[BEEF-vdW + harmonic transition-state theory on rescaled rev-vdW-DF2 geometries and vibrations] N diffusion into the Al/Ir-terminated IrAl(110) surface, N coverage 5.9 nm⁻² (3 per cell), least strongly bound atom, lowest-energy subsurface site at depth ≤ 2.15 Å → lowest-energy site at depth 2.15–4.3 Å, others stay on the surface (remark: not checked against measurements; the layer reconstructs the surface, and other reconstructions may be lower): decimal logarithm of the rate constant k in reciprocal seconds at 200 °C = -11.2, decimal logarithm of the rate constant k in reciprocal seconds at 300 °C = -7.0, decimal logarithm of the rate constant k in reciprocal seconds at 400 °C = -4.1
[rev-vdW-DF2 + harmonic transition-state theory] inward migration of atomic oxygen at the (10-11) surface of ruthenium, weakest-bound atom of a 4.5 atoms/nm² O adlayer (3 per supercell), from its preferred adsorption site to its preferred subsurface site in the top 2.15 Å, others still adsorbed (remark: not checked against measurements): decimal logarithm of the rate constant k in reciprocal seconds at 200 °C = -20.0, decimal logarithm of the rate constant k in reciprocal seconds at 300 °C = -14.3, decimal logarithm of the rate constant k in reciprocal seconds at 400 °C = -10.3
[r2SCAN+rVV10 + harmonic transition-state theory on rescaled rev-vdW-DF2 geometries and vibrations] N migration toward the surface in the Al-terminated γ-TiAl(110) slab, indices of the four-atom cell, the most weakly bound atom of an adsorbed layer of 4.4 N atoms/nm² (3 per cell), with the others left on the surface, from its most stable site up to 2.15 Å deep to that on the surface (remark: not checked against measurements; the slab may have a lower magnetic state; the shallow and deep sites lie at nearly one depth): decimal logarithm of the rate constant k in reciprocal seconds at 200 °C = -7.0, decimal logarithm of the rate constant k in reciprocal seconds at 300 °C = -3.5, decimal logarithm of the rate constant k in reciprocal seconds at 400 °C = -1.0
[transition-state theory on r2SCAN+rVV10] amorphous In2O3, reaction In-O + NH3 → In-NH2 + H-O of one molecule with one In-O bond, at one 2.24 Å bond picked as typical, with the attacked In bonded to 6 O, and the leaving O to 4 In at angles of 99°, 100° and 103° to the bond (remark: not checked against measurements; a learned potential made the glass; other bonds change too; the search is unsure in glasses with a metal; includes the molecule's move from another atom, where it may react more easily; rough, as the saddle's unstable mode wasn't resolved; the attacked bond doesn't fully break; no tunnelling or back reaction): lg k at 400 °C (rate constant k in s⁻¹, reactant molecule already beside the bond) = 6.3, lg k at 900 °C (rate constant k in s⁻¹, reactant molecule already beside the bond) = 9.2
[rev-vdW-DF2 + harmonic transition-state theory] inward diffusion of F at the Rh(100) surface, 1.7 F atoms/nm², from its most stable site on the surface to that 2.15 to 4.3 Å deep (remark: not checked against measurements; the saddle leads to a state with a displaced host atom): decimal logarithm of the rate constant k in reciprocal seconds at 200 °C = -45.9, decimal logarithm of the rate constant k in reciprocal seconds at 300 °C = -35.8, decimal logarithm of the rate constant k in reciprocal seconds at 400 °C = -28.7
[transition-state theory on r2SCAN+rVV10] amorphous Al3O3N, reaction Al-N + H2 → Al-H + H-N of one molecule with one Al-N bond, at one 1.93 Å bond picked for a low product, with the attacked Al bonded to 2 O and 2 N, and the leaving N to 4 Al at angles of 100°, 107° and 107° to the bond (remark: not checked against measurements; a learned potential made the glass; other bonds change too; the search is unsure in glasses with a metal; no tunnelling or back reaction): lg k at 400 °C (rate constant k in s⁻¹, reactant molecule already beside the bond) = 5.2, common logarithm of the rate per bond in s⁻¹ at sorption equilibrium with 1 bar of gas at 400 °C = -12.2, lg k at 900 °C (rate constant k in s⁻¹, reactant molecule already beside the bond) = 8.6, common logarithm of the rate per bond in s⁻¹ at sorption equilibrium with 1 bar of gas at 900 °C = -4.2
[transition-state theory on r2SCAN+rVV10] BSG (Si30B8O72, B:Si = 4:15), reaction Si-O + NH3 → Si-NH2 + H-O of one molecule with one Si-O bond, at one 1.62 Å bond selected for a low transition-state energy, attacked Si coordinated by 4 O, leaving O by 1 B and 1 Si, Si–O–B angle 126° (remark: not checked against measurements; the glass is a bond-switching model; may be several orders of magnitude too high; the highest of 2 saddles; rough, as the saddle's unstable mode wasn't resolved; a higher saddle may lie on the way; no tunnelling or back reaction): lg k at 25 °C (rate constant k in s⁻¹, reactant molecule already beside the bond) = -3.9, common logarithm of the rate per bond in s⁻¹ at sorption equilibrium with 1 bar of gas at 25 °C = -7.6
[transition-state theory on r2SCAN+rVV10] SiN:H (Si-rich, amorphous, H content 13 at.%, model Si52N56H16), reaction Si-Si + H2 → Si-H + H-Si of one molecule with one Si-Si bond, at one 2.37 Å bond picked as typical, with the attacked Si bonded to 2 N and 2 Si, and the leaving Si to 1 H, 2 N and 1 Si at angles of 100°, 114° and 119° to the bond (remark: not checked against measurements; the glass is a bond-switching model; other bonds change too; may be several orders of magnitude too high; the highest of 2 saddles; a higher saddle may lie on the way; no tunnelling or back reaction): lg k at 25 °C (rate constant k in s⁻¹, reactant molecule already beside the bond) = -36.9, common logarithm of the rate per bond in s⁻¹ at sorption equilibrium with 1 bar of gas at 25 °C = -40.2
[transition-state theory on r2SCAN+rVV10] amorphous-phase La2O3, reaction La-O + NH3 → La-NH2 + H-O of one molecule with one La-O bond, one typical site: 2.46 Å bond, attacked La with 7 O neighbors, leaving O with 4 La neighbors, angles to the bond 104°, 106° and 135° (remark: not checked against measurements; a learned potential made the glass; other bonds change too; the search is unsure in glasses with a metal; includes the molecule's move from another atom, where it may react more easily; the attacked bond doesn't fully break; no tunnelling or back reaction): lg k at 400 °C (rate constant k in s⁻¹, reactant molecule already beside the bond) = 5.6, lg k at 900 °C (rate constant k in s⁻¹, reactant molecule already beside the bond) = 9.0
[RPBE + harmonic transition-state theory on rescaled rev-vdW-DF2 geometries and vibrations] outward S diffusion at Ti(0001), 1.9 × 10¹⁴ S atoms/cm², migration from the most favorable site 2.15–4.3 Å deep to the most favorable one no deeper than 2.15 Å (remark: not checked against measurements; magnetic, but relaxed without spin): decimal logarithm of the rate constant k in reciprocal seconds at 200 °C = -4.9, decimal logarithm of the rate constant k in reciprocal seconds at 300 °C = -1.8, decimal logarithm of the rate constant k in reciprocal seconds at 400 °C = 0.4
[r2SCAN+rVV10 + harmonic transition-state theory on rescaled rev-vdW-DF2 geometries and vibrations] outward diffusion of H at the Mo(111) surface, the most weakly bound atom of an adsorbed layer of 9.7 H atoms/nm² (5 per cell), with the others left on the surface, from its most stable site up to 2.15 Å deep to that on the surface, no tunneling (remark: not checked against measurements): decimal logarithm of the rate constant k in reciprocal seconds at 200 °C = 10.3, decimal logarithm of the rate constant k in reciprocal seconds at 300 °C = 10.8, decimal logarithm of the rate constant k in reciprocal seconds at 400 °C = 11.2
[BEEF-vdW + harmonic transition-state theory on rescaled rev-vdW-DF2 geometries and vibrations] inward diffusion of boron at the Si-terminated (021) surface of C49 TiSi2, axes a < c < b, 1.2 B atoms/nm², from its most stable site on the surface to that up to 2.37 Å deep (remark: not checked against measurements; the real surface would probably be partly covered by its own adatoms; the saddle leads to a state with a displaced host atom): decimal logarithm of the rate constant k in reciprocal seconds at 200 °C = -2.3, decimal logarithm of the rate constant k in reciprocal seconds at 300 °C = 0.4, decimal logarithm of the rate constant k in reciprocal seconds at 400 °C = 2.3
[r2SCAN+rVV10 + harmonic transition-state theory on rescaled rev-vdW-DF2 geometries and vibrations] inward C diffusion at the FM Co(0001) surface, 2.1 C/nm², most stable site at depth ≤ 2.15 Å → most stable site at 2.15–4.3 Å depth (remark: the same calculation in rev-vdW-DF2 missed its lab check; a lower route may have been missed): decimal logarithm of the rate constant k in reciprocal seconds at 200 °C = -7.3, decimal logarithm of the rate constant k in reciprocal seconds at 300 °C = -3.7, decimal logarithm of the rate constant k in reciprocal seconds at 400 °C = -1.2
[BEEF-vdW + harmonic transition-state theory on rescaled rev-vdW-DF2 geometries and vibrations] P in-diffusion at Si-terminated ZrSi2(021), unit-cell axes c < a < b, P (1.6 nm⁻²), minimum-energy surface site to minimum-energy site at most 2.58 Å deep (remark: not checked against measurements; rough, as the saddle is mainly a motion of other atoms; the saddle leads to a state with a displaced host atom): decimal logarithm of the rate constant k in reciprocal seconds at 200 °C = -31.0, decimal logarithm of the rate constant k in reciprocal seconds at 300 °C = -23.4, decimal logarithm of the rate constant k in reciprocal seconds at 400 °C = -18.1
[transition-state theory on r2SCAN+rVV10] amorphous-phase Nb2O5, reaction Nb-O + HF → Nb-F + H-O of one molecule with one Nb-O bond, scission of a representative 1.9 Å bond, with 6 O around the attacked niobium and 3 Nb around the leaving oxygen, whose other bonds lie 106° and 131° from it (remark: not checked against measurements; a learned potential made the glass; other bonds change too; may be several orders of magnitude too high; the search is unsure in glasses with a metal; includes the molecule's move from another atom, where it may react more easily; the attacked bond doesn't fully break; no tunnelling or back reaction): lg k at 25 °C (rate constant k in s⁻¹, reactant molecule already beside the bond) = 3.0
[transition-state theory on r2SCAN+rVV10] amorphous-phase Y2O3, reaction Y-O + NH3 → Y-NH2 + H-O of one molecule with one Y-O bond, one typical site: 2.21 Å bond, attacked Y with 6 O neighbors, leaving O with 4 Y neighbors, angles to the bond 94°, 106° and 132° (remark: not checked against measurements; a learned potential made the glass; other bonds change too; the search is unsure in glasses with a metal; the highest of 2 saddles; includes the molecule's move from another atom, where it may react more easily; the attacked bond doesn't fully break; no tunnelling or back reaction): lg k at 400 °C (rate constant k in s⁻¹, reactant molecule already beside the bond) = 5.0, lg k at 900 °C (rate constant k in s⁻¹, reactant molecule already beside the bond) = 8.5